WSi$_{2}$ (tungsten silicide), [1-10] step on the (110) surface, C11b structure, unreconstructed, one layer high, from the vicinal (2 2 -1) surface with terraces 15.6 Å wide, second lowest-energy edge termination in PBEsol at midway chemical potentials, whose least coordinated atom is Si with 5 neighbours, stoichiometric by r2SCAN+rVV10 on rescaled PBEsol geometries (remark: this method missed its lab check) → E$_{step}$ per period along the step 567 meV, step line energy 125.0 meV/Å
Si2N• center near the Si$_{3}$N$_{4}$/Si(001) interface, 1.6 Å into the amorphous Si3N4 from interface 2, total charge 0, reaction: N• + H2 → N-H + H by HISS (remark: one path at one site in one model; the bonds that change differ from those named; the released atom ends up bonded, not free; a carrier stays in the bands, so the reacting atoms have another charge; not checked against measurements) → activation barrier in the forward direction 0.37 eV, E$_{TS}$ − E$_{FS}$ 0.68 eV, energy difference between final and initial states, E$_{f}$ − E$_{i}$ -0.31 eV
Br-adsorbed TiN(100) (θ = 5.6 Br/nm², initially adsorbate-free surface), reaction 1/2 Br2(g) → Br(surface), surface unit cell of 0.71 nm² by r2SCAN+rVV10 (remark: not checked against measurements) → coverage-averaged reaction energy, 0 → this coverage -2.28 eV, mean reaction energy between 2.8 nm⁻² and this coverage -2.15 eV
gas-phase dissociative electron attachment e⁻ + BCl2(OiPr) → BCl2⁻ + OiPr by B2GP-PLYP-D3(BJ)//ωB97X-D3(BJ) (remark: not checked against measurements) → thermochemical threshold at 0 K 4.68 eV